Simulation summary

Calculations on the Σ = 19 (116)[1-10] symmetrical tilt GB in fcc Rh with RPBE (remark: the same calculation in r2SCAN missed its lab check) yield an EGB of 1.257 J/m^2.

Calculations on the asymmetric 103° grain boundary (2 -1 2)/(1 3 -4) in MnP-type RhSi with RPBE (remark: not checked against measurements) yield an EGB of 1.05 J/m^2.

With PBEsol, we obtain for the Σ3 (11 11 -7)/(-1 -1 17)[1-10] asymmetric tilt grain boundary in fcc Cu (remark: the same calculation in r2SCAN missed its lab check) an EGB of 0.666 J/m^2.

Calculations on the Σ21 (4-21)[11-2] symmetric tilt grain boundary in fluorite NiSi2 with RPBE (remark: not checked against measurements) yield an EGB of 0.891 J/m^2.

With PBEsol, we obtain for the Σ = 19 (532)[-111] symmetrical tilt GB in fcc Al (remark: the same calculation in r2SCAN missed its lab check) an EGB of 0.559 J/m^2.

With RPBE, we obtain for the Σ77 (645)[11-2] symmetric tilt grain boundary in bcc Mo (remark: the same calculation in r2SCAN missed its lab check) an EGB of 1.854 J/m^2.

Calculations on the Σ83 (119)[1-10] symmetric tilt grain boundary in rock-salt TaC with RPBE (remark: not checked against measurements) yield an EGB of 1.820 J/m^2.

Calculations on (20-27)[1-210] symmetric tilt grain boundary in hcp Ru with PBEsol (remark: the same calculation in r2SCAN missed its lab check; a lower structure may exist) yield an EGB of 1.731 J/m^2.